We ran RPBE at r2SCAN's lattice on a nearest-neighbor H_i–Be_Al pair in cubic aluminum arsenide (charge 0, C3v symmetry) and found that its bond length H-As (at the defect, 64-site cell, one k-point) is 1.552 Å and its bond length Be-H (at the defect, 64-site cell, one k-point) is 1.710 Å.